Simulation summary

formula  space group  theory  result
Cd6SeSTe4  C222  r2SCAN meta-GGA  volumetric mass density 5.541 g cm⁻³; average nearest-neighbor distance 2.716 angstrom; lattice parameter along the a axis 6.394 angstrom; unit-cell parameter b 19.00 angstrom; c lattice constant 6.393 angstrom; ⟨dNN⟩ (Cd site, 4-fold coordination) 2.763 angstrom
NaAuO  Cmme  DFT (PBEsol)  polycrystalline shear modulus in the Voigt-Reuss-Hill approximation 6.58 GPa; VRH-averaged elastic modulus E 18.86 GPa; Poisson's ratio (Voigt–Reuss–Hill average) 0.433; polycrystalline longitudinal sound velocity 2.810 km s⁻¹; vt (polycrystal) 0.964 km s⁻¹
BiSb  P6_3mc  HSE06 hybrid DFT  computed band-gap energy 0.00 eV
Ta2S5  C2/m  RPBE  computed band-gap energy 0.00 eV